DFT results

Compound & Space group & System & Theory & Remark & Result \\
\hline
L12 Ni3Sn & - & +2.4% strain along the [001] axis, no transverse cell relaxation & DFT (LDA) & doubtful: the average over energy may be far from the value at the Fermi level itself, and can even change the other way & density of states N(E) averaged over approximately EF ± 0.2 eV 0.721 states/eV per atom \\
IrPt4Ag3 & P3m1, trigonal & - & DFT-r2SCAN & - & density of states N(E) averaged over approximately EF ± 0.2 eV 0.974 states/eV per atom; electron spin polarization in an energy window around EF -0.62 %; largest atomic spin magnetic moment 0.618 μB \\
Fe5Co2Ge & I4/mmm & - & DFT-PBEsol & - & density of states N(E) averaged over approximately EF ± 0.2 eV 0.980 states/eV per atom; electron spin polarization in an energy window around EF -54.49 %; largest atomic spin magnetic moment 2.406 μB \\
Ga3Al2N4P & R3m, rhombohedral & - & DFT-r2SCAN & - & density of states N(E) averaged over approximately EF ± 0.2 eV 0.062 states/eV per atom \\